Calculated properties

At the HSE06+D3 level, trigonal AlAsSiS [P3m1] (-0.5% biaxial strain in the (0001) plane) shows a theoretical lowest direct band-gap energy E$_{dir}$ of 2.886 eV, a hole effective mass m$_{h}$* harmonically averaged over directions of 0.551 m0, a median optical excitation energy of 5.888 eV, an E$_{strain}$ of 0.565 meV per atom and an average in-plane normal stress (+ tensile, − compressive) of -0.756 GPa. According to GGA-PBEsol, trigonal Rh-Ni-Cu compound Rh$_{4}$NiCu [P3m1] has a 589 nm reflectivity of 72.42 %, a n at 589 nm of 2.778, an extinction coefficient κ (λ = 589 nm) of 5.100, a n at 193 nm of 0.898 and an extinction coefficient κ (λ = 193 nm) of 2.037. According to MACE-MPA-0 (machine-learned potential), rhombohedral tin cadmium zinc oxide SnCdZn$_{5}$O$_{7}$ [R3m] (remark: without LO-TO splitting) has a top zone-centre optical mode of 540 cm^-1. According to GGA-PBEsol, monoclinic Au-Ag-Pd-Sn compound Au$_{2}$AgPd$_{7}$Sn$_{2}$ [Cm] has an E$_{form}$ of -0.28 eV/atom. According to r2SCAN+rVV10, tetragonal Co-Ni-Cu-Al compound CoNiCuAl [P4mm] has a density of electronic states g(E) within roughly 0.2 eV on either side of the Fermi level of 0.655 states/eV per atom, a mean Fermi speed of 3.196 10⁵ m/s, a spin polarization near E$_{F}$ of -44.02 % and a maximum site-projected spin moment of 1.856 μ_B. According to r²SCAN, rhombohedral calcium iron ruthenium oxide Ca$_{3}$FeRuO$_{8}$ [R3m] has an E$_{form}$ of -2.05 eV/atom. According to PBEsol+D3(BJ), Mg2Hg2Zn3CuS8 [Pm] (on the lattice of Mg2Hg2Zn3CdS8) has a theoretical E$_{gap}$ of 0.00 eV. At the SevenNet-l3i5 (machine-learned potential) level, rhombohedral magnesium cobalt tin oxide MgCoSn$_{2}$O$_{6}$ [R3] shows a volume per atom of 11.7 Å3/atom. According to GGA-PBEsol, monoclinic lanthanum molybdenum oxide LaMoO$_{4}$ [C2/c] has a volume per atom of 13.3 Å3/atom. At the r²SCAN level, tetragonal Ag-Ni-In compound Ag$_{12}$NiIn$_{3}$ [P4/mmm] (+2.4% uniaxial strain along [001], other dimensions held) shows an average nearest-neighbour interatomic distance of 2.893 Å, a min. Ni–1NN distance of 2.793 Å and a distance from nickel to the furthest atom in its first coordination sphere of 2.953 Å. At the MACE-MPA-0 (machine-learned potential) level, tetragonal Ca-Mg-Sn-Al compound CaMgSn$_{2}$Al [I-4m2] shows a bulk modulus B$_{0}$ of 38 GPa. At the HSE level, rhombohedral ruthenium cobalt nickel silicide RuCo$_{2}$Ni$_{2}$Si$_{10}$ [R3m] (-3.6% biaxial strain in the (0001) plane) shows a density of electronic states g(E) within roughly 0.4 eV on either side of the Fermi level of 0.195 states/eV per atom. According to HSE06+D3, thiourea (CH$_{4}$N$_{2}$S) [Pnma] (+2.4% uniaxial strain along [001], other dimensions held) has a theoretical lowest direct band-gap energy E$_{dir}$ of 4.747 eV. At the mBEEF level, tetragonal Sc-Co-Pb compound Sc$_{5}$Co$_{4}$Pb [P4/mmm] shows a theoretical E$_{gap}$ of 0.00 eV. At the r²SCAN level, rhombohedral Ru-Pt-Ag-Rh compound RuPt$_{2}$AgRh$_{4}$ [R-3m] shows a density of electronic states g(E) within roughly 0.2 eV on either side of the Fermi level of 1.070 states/eV per atom, a spin polarization near E$_{F}$ of -18.49 % and a maximum site-projected spin moment of 1.744 μ_B. According to GGA-PBEsol, rhombohedral Y$_{3}$SbO$_{6}$ [R-3] (remark: without LO-TO splitting) has a top zone-centre optical mode of 552 cm^-1. According to r2SCAN+rVV10, C8H6N2O2S4 [P-1] (at 1 GPa) has an electron band mass of 0.90 m0. At the HSE level, monoclinic Rb$_{2}$K$_{2}$AuBr$_{2}$Cl [P2/m] (+1.2% biaxial strain in the (001) plane) shows a theoretical lowest direct band-gap energy E$_{dir}$ of 3.755 eV, an E$_{strain}$ of 0.547 meV per atom and an average in-plane normal stress (+ tensile, − compressive) of 0.213 GPa. According to rigid-ion Morse (force field), monoclinic Zn$_{4}$SnGeO$_{8}$ [C2/m] has a polycrystalline shear modulus in the Voigt-Reuss-Hill approximation of 75.28 GPa, a VRH-averaged elastic modulus E of 196.4 GPa, a ν$_{H}$ of 0.304, a polycrystalline longitudinal sound velocity of 6.470 km/s, an isotropic aggregate V$_{S}$ of 3.430 km/s and a Debye temperature from elastic wave velocities of 516.9 K. According to PBEsol+SOC, LiErNiSn [F-43m] has a density of electronic states g(E) within roughly 0.2 eV on either side of the Fermi level of 1.844 states/eV per atom, a maximum site-projected spin moment of 2.467 μ_B and a magnitude of the largest atomic orbital magnetic moment of 3.174 μ_B. According to MACE-MPA-0 (machine-learned potential), tetragonal Ti-Co-Al compound TiCo$_{4}$Al$_{5}$ [P4/mmm] has a volume per atom of 12.5 Å3/atom. According to GGA-PBEsol, CrTi2HfN4 [Cmmm] (+1% uniaxial strain along [010]) has a lattice parameter along the a axis of 5.911 Å, a lattice constant b of 8.563 Å, a c-axis length of 3.042 Å, a D$_{calc}$ of 8.244 g/cm^3, an average nearest-neighbour interatomic distance of 2.104 Å and a min. Ti–1NN distance of 2.121 Å. At the r²SCAN level, D019 Mn$_{3}$Ge (-0.75% uniaxial strain along [0001]) shows a magnetization M of 2.61 μB/atom. When unstrained Mn3Ge (D0_22, I4/mmm) is measured, the saturation moment per atom is 0.23 μB (298 K, composition Mn3.4Ge). According to MACE-MPA-0 (machine-learned potential), trigonal W$_{5}$SiN$_{6}$ [P3m1] has a lowest Γ-point phonon frequency excluding acoustic modes (imaginary reported as negative) of 40.15 cm^-1. According to HSE12, rhombohedral PbSi$_{7}$C$_{3}$Ge$_{5}$ [R3m] (at 12 GPa) has a volume per atom of 16.2 Å3/atom. According to SevenNet-l3i5 (machine-learned potential), MnFe5Ga4 [P4/mmm] has a volume per atom of 12.4 Å3/atom. According to r2SCAN50, C40 CrSi2 [P6222] (+1% uniaxial strain along [11-20]) has a theoretical lowest direct band-gap energy E$_{dir}$ of 4.299 eV. Measurements on unstrained CrSi2 (P6222) find a smallest direct gap of 0.67 eV (optical absorption). According to vdW-DF-cx, YRh2Zn3 [P6/mmm] has a density of electronic states g(E) within roughly 0.2 eV on either side of the Fermi level of 0.614 states/eV per atom. According to LDA, TaMoS2Te2 [R3m] (remark: doubtful: it includes the strain energy of another functional's geometry) has an E$_{form}$ of -0.72 eV/atom. At the WC level, FeGe2 [I4/mcm] shows a magnetization M of 0.40 μB/atom. According to optB86b-vdW, cubic thallium silver rhodium chloride Tl$_{2}$AgRhCl$_{6}$ [Fm-3m] has a hole effective mass m$_{h}$* harmonically averaged over directions of 5.539 m0. According to vdW-DF2, AuS2TaO7 [Cmcm] (remark: doubtful: it includes the strain energy of another functional's geometry) has an E$_{form}$ of -1.55 eV/atom.